First-principles data

[LDA] SrHfP₂ [R-3m], at a pressure of 2 GPa: density of states within about 0.2 eV of the Fermi energy = 0.160 states/eV per atom, Fermi-surface average of vF = 6.327 10⁵ m/s
[TPSS] MgMnS₂ [P-4m2] (remark: doubtful): hole conductivity effective mass (directional harmonic mean) = 1.700 m_e
[SevenNet-0 (machine-learned potential)] VP2O7 [P21], +2.4% biaxial strain in the (100) plane: ΔE vs. the undeformed cell = 4.092 meV per atom, average in-plane stress (tensile positive) = 2.271 GPa
[HSE06@PBE] InGaSe₂ [P6₃mc], -0.5% biaxial strain parallel to (0001): calculated direct gap Eg,dir = 1.200 eV
[PBEsol] MnFePtPd9 [P3m1]: density of states within about 0.4 eV of the Fermi energy = 1.049 states/eV per atom, electron spin polarization in an energy window around EF = -14.93 %, largest on-site spin moment = 3.887 μ_B
[MACE-MPA-0 (machine-learned potential)] InAlS₃ [R3c]: formation energy = -0.74 eV per atom
[MACE-MPA-0 (machine-learned potential)] GeSi₃O₈ [Cmmm], +0.5% biaxial strain parallel to (001): volume per atom = 8.5 A^3/atom
[PW91] SnGeTe₂ [Cm], strained +3.6% in shear between [001] and [010]: calculated direct gap Eg,dir = 0.469 eV
[WC] WIr₃O₈ [R-3], +2.4% biaxial strain parallel to (0001): calculated Eg = 0.00 eV
[LDA] Sb₂IrCoO₆ [P4mm]: calculated Eg = 0.00 eV
[PBEsol] Mn2Co2N [Cmmm], +4.5% shear strain between [010] and [100]: density of states within about 0.2 eV of the Fermi energy = 0.733 states/eV per atom, electron spin polarization in an energy window around EF = 37.97 %, largest on-site spin moment = 2.064 μ_B, ΔE vs. the undeformed cell = 5.939 meV per atom, tangential stress = 4.252 GPa
[optB88-vdW] In₂NAs [R3m], -3% biaxial strain parallel to (11-20) (remark: doubtful): Fermi-surface average of vF = 3.692 10⁵ m/s